Simulation summary

Task: estimate the a mean-field microkinetic model on rev-vdW-DF2 (worse than guessing on published processes) result for CoSi$_2$ growth by thermal ALD from cobalt acetylacetonate, Co(acac)3, and then SiH$_2$I$_2$ on silicon-terminated CoSi$_2$(111) (doses: 10 Pa for 2 s then 100 Pa for 10 s, with 5 s purges, acac: acetylacetonate) (remark: this model missed its lab check; growth from the precursor alone may be false; the model has no sink for the precursor's carbon, so any that stays limits growth; no growth of CoSi2, with solid C favoured; that may be false, as this functional puts deposition too far uphill; not yet steady).
Answer: net Co growth per cycle (300 °C) 0.00 atoms/nm² and net Si growth per cycle (300 °C) 0.00 atoms/nm²